Simulation summary

formula & space group & functional & B$_0$ [GPa] \\
\hline
Ca5Ga2Al & I4/mcm & r2SCAN & 33 \\
PdNa$_2$O$_3$ & C2/m & r2SCAN & 107 \\
Gd7Ti8O26 & P1 & r2SCAN+U & 127 \\
C$_{20}$H$_{28}$CuN$_{10}$O$_8$ & P$\bar{1}$ & r2SCAN+rVV10 & 17 \\
IrB & P4/nmm & r2SCAN & 285 \\
PdErSi & Pmmn & r2SCAN & 125 \\
C5H8ClN3 & C2/m & r2SCAN+rVV10 & 16 \\
PbBaO$_3$ & Imma & r2SCAN & 118 \\
Zn$_2$O$_2$F$_4$ & C2/m & r2SCAN+rVV10 & 22 \\
Ga$_4$Pt$_2$MgSr & Amm2 & r2SCAN & 78 \\
Ga$_3$Zn$_5$Sr$_2$ & P$\bar{4}$m2 & r2SCAN & 58 \\
Sn$_2$ScY & Pmc2$_1$ & r2SCAN & 72 \\